Computed values

Crystal & System & Theory & Smallest-magnitude principal component of the carbon-13 HFC tensor [MHz] & A(¹³C) principal value (second largest in magnitude) [MHz] & A(¹³C) principal value (largest in magnitude) [MHz] & Part of the ¹³C hyperfine constant a_iso due to core-electron spin polarization [MHz] \\
\hline
4H-CSi & Mg dopant on a Si site, 4H polytype, charge 0, spin 1, on the quasi-cubic site of Si, about Cs symmetry, nucleus: C with 3 Si at 1.84 to 1.85 Å and 1 Mg at 2.11 Å, 3.47 Å from the atom with the most spin, mean of 2 alike & DFT-HSE06 & 0.10 & -1.67 & 52.8 & -21.5 \\